First-principles data

According to r2SCAN, Al5 Ba3 [P6<sub>3</sub>/mmc] has a phonon cutoff energy of 38 meV.
According to r2SCAN, Er5 Si3 [P6<sub>3</sub>/mcm] has a phonon cutoff energy of 37 meV.
According to r2SCAN, Ni1 P1 Pd1 [P-62m] has a phonon cutoff energy of 45 meV.
At the r2SCAN level, Ca1 Co1 Si1 [P4/nmm] shows a phonon cutoff energy of 49 meV.